Calculated properties

Within r2SCAN, Cu4 Sc1 Ti2 (I4/mmm, #139) is found to have a r2SCAN square-wire resistivity ρ (w = 8 nm, T = 300 K, any SOC correction included) of 29.4 uOhm cm, an electron Drude lifetime τD at T = 300 K from r2SCAN, with spin–orbit correction if any of 13.3 fs, a Ziman resistivity ρe-ph at T = 77 K (r²SCAN plus SOC correction, if any) of 3.42 uOhm cm, a plasma frequency (r2SCAN, with any SOC correction) of 3.84 eV, a relative increase in electron-phonon resistivity with temperature at 300 K in r²SCAN (spin-orbit correction included, if any) of 0.374 % per K and a r2SCAN electrical resistivity anisotropy ratio (max/min, including any SOC correction) of 2.39. La2 O1 (P4/mmm, #123) was studied in r2SCAN, where its r2SCAN square-wire resistivity ρ (w = 8 nm, T = 300 K, any SOC correction included) equals 61.7 uOhm cm, its electron Drude lifetime τD at T = 300 K from r2SCAN, with spin–orbit correction if any equals 3.0 fs, its Ziman resistivity ρe-ph at T = 77 K (r²SCAN plus SOC correction, if any) equals 11.61 uOhm cm, its plasma frequency (r2SCAN, with any SOC correction) equals 5.31 eV, its relative increase in electron-phonon resistivity with temperature at 300 K in r²SCAN (spin-orbit correction included, if any) equals 0.350 % per K and its r2SCAN electrical resistivity anisotropy ratio (max/min, including any SOC correction) equals 1.14. N7 O1 Ti8 (Fm-3m, #225) was studied in r2SCAN, where its r2SCAN square-wire resistivity ρ (w = 8 nm, T = 300 K, any SOC correction included) equals 38.9 uOhm cm, its Drude transport lifetime τtr at T = 300 K equals 7.14 fs, its Ziman resistivity ρe-ph at T = 77 K (r²SCAN plus SOC correction, if any) equals 2.11 uOhm cm, its plasma energy ħω_p (r2SCAN) equals 4.63 eV, its relative increase in electron-phonon resistivity with temperature at 300 K in r²SCAN (spin-orbit correction included, if any) equals 0.445 % per K and its r2SCAN electrical resistivity anisotropy ratio (max/min, including any SOC correction) equals 1.00. Pd3 S4 Y1 (Pm-3n, #223) was studied in r2SCAN, where its r2SCAN square-wire resistivity ρ (w = 8 nm, T = 300 K, any SOC correction included) equals 115.6 uOhm cm, its electron Drude lifetime τD at T = 300 K from r2SCAN, with spin–orbit correction if any equals 8.2 fs, its Ziman resistivity ρe-ph at T = 77 K (r²SCAN plus SOC correction, if any) equals 16.02 uOhm cm, its plasma energy ħω_p (r2SCAN) equals 2.55 eV, its relative increase in electron-phonon resistivity with temperature at 300 K in r²SCAN (spin-orbit correction included, if any) equals 0.365 % per K and its r2SCAN electrical resistivity anisotropy ratio (max/min, including any SOC correction) equals 1.00. La4P3S (Cmmm) was studied in r2SCAN, where its r2SCAN square-wire resistivity ρ (w = 8 nm, T = 300 K, any SOC correction included) equals 48.5 uOhm cm, its electron Drude lifetime τD at T = 300 K from r2SCAN, with spin–orbit correction if any equals 19.0 fs, its Ziman resistivity ρe-ph at T = 77 K (r²SCAN plus SOC correction, if any) equals 2.92 uOhm cm, its plasma frequency (r2SCAN, with any SOC correction) equals 3.38 eV, its relative increase in electron-phonon resistivity with temperature at 300 K in r²SCAN (spin-orbit correction included, if any) equals 0.375 % per K and its resistivity anisotropy ρ_max/ρ_min equals 1.03. Within r2SCAN, Ca3 Er1 Pd4 (Im-3m, #229) (spin-orbit: if heavy) is found to have a r2SCAN square-wire resistivity ρ (w = 8 nm, T = 300 K, any SOC correction included) of 22.6 uOhm cm. Within r2SCAN, Ti6O (P-31m) is found to have a r2SCAN square-wire resistivity ρ (w = 8 nm, T = 300 K, any SOC correction included) of 49.5 uOhm cm, an electron Drude lifetime τD at T = 300 K from r2SCAN, with spin–orbit correction if any of 10.7 fs, a Ziman resistivity ρe-ph at T = 77 K (r²SCAN plus SOC correction, if any) of 8.12 uOhm cm, a plasma frequency (r2SCAN, with any SOC correction) of 2.62 eV, a relative increase in electron-phonon resistivity with temperature at 300 K in r²SCAN (spin-orbit correction included, if any) of 0.380 % per K and a resistivity anisotropy ρ_max/ρ_min of 2.23. ScZn12 (I4/mmm) was studied in r2SCAN, where its r2SCAN square-wire resistivity ρ (w = 8 nm, T = 300 K, any SOC correction included) equals 15.8 uOhm cm, its electron Drude lifetime τD at T = 300 K from r2SCAN, with spin–orbit correction if any equals 13.9 fs, its Ziman resistivity ρe-ph at T = 77 K (r²SCAN plus SOC correction, if any) equals 1.96 uOhm cm, its plasma frequency (r2SCAN, with any SOC correction) equals 5.78 eV, its relative increase in electron-phonon resistivity with temperature at 300 K in r²SCAN (spin-orbit correction included, if any) equals 0.352 % per K and its r2SCAN electrical resistivity anisotropy ratio (max/min, including any SOC correction) equals 1.78.